rhombohedral Ba$_4$Mn$_3$ScO$_{12}$ (space group R$\bar{3}$m) was studied in r2SCAN+U, where its closest Mn–O contact distance equals 1.85 Å, its closest Sc–O contact distance equals 2.09 Å and its closest Ba–O contact distance equals 2.83 Å.
Within r2SCAN meta-GGA, orthorhombic Ca$_2$NiSi$_3$ (space group Fmmm) is found to have an avg. Im ε$_{inter}$ for λ from 800 to 2500 nm of 19.